* Ba₃NNa (space group P6₃/mmc): phonons alone in r2SCAN, at 300 K electron mean free path λ at 300 K (r2SCAN) 8.8 nm
* Al₂GaLu (space group P4/mmm): phonons alone in r2SCAN, at 300 K electron mean free path λ at 300 K (r2SCAN) 14.0 nm